Computed values

- NiO2, nanosheet, bilayer, 0° twist, O over deeper-lying O: rVV10 E_vac − E_CBM 7.18 eV
- Au3Cu3Pt2 [P2/m, No. 10], m/n superlattice, m = 1, n = 1: r²SCAN electronic density of states near the Fermi level (within about 0.4 eV) 0.346 states/eV per atom
- GaRuSc [Imma, No. 74]: PBEsol bulk modulus K 151 GPa
- BaCoLa2 [R3m, No. 160]: HSE06 heat of formation 0.11 eV atom⁻¹
- BrFK [I4/mmm, No. 139]: PBEsol computed band gap 1.90 eV
- AlCd2HfPd4 [P4/nmm, No. 129], m/n superlattice, m = 2, n = 2: PBEsol electronic density of states near the Fermi level (within about 0.4 eV) 0.466 states/eV per atom
- Pb3SSeSnTe2 [Cm, No. 8], m/n superlattice, m = 1, n = 1: TM median of the energy distribution of optical transitions 2.326 eV
- Ca2Pt2Zn [Immm]: PET-OMAD-S (machine-learned potential) volume per atom 20.4 Å³ per atom